DFT results

According to r2SCAN, a Ga atom (neighbours O at 1.85, 1.90, 2.03 and 2.18 Å; H at 1.55 Å; nearest metal In at 2.87 Å; 1.55 Å from the defect) at interstitial H (charge -1; as H on metal; nearest metals Ga at 1.6 Å, In at 2.6 Å, Zn at 2.7 Å, In at 3.4 Å and Ga at 3.6 Å) in reduced-density amorphous InGaZnO<sub>4</sub> (ρ = 4.75 g cm⁻³) (remark: such values missed their lab check; a learned potential made the glass; usually not the lowest form at this charge) has a NQCC C_Q for Ga-71 of -35.4 MHz and a quadrupolar asymmetry parameter η<sub>Q</sub> of 0.23.